formula	symmetry	functional	remark	energy of mixing from Si3N4 and Ge3N4 in the P63/m structure [meV/atom]
Si$_2$GeN$_4$	P2$_1$/m, no. 11	LDA	doubtful: it includes the strain energy of another functional's geometry	8.518
Si$_3$Ge$_3$N$_8$	Pm, no. 6	PET-OMat-S (machine-learned potential)	-	14.38
SiGe5N8	Pm	PBE+D3(BJ)	doubtful: it includes the strain energy of another functional's geometry	10.62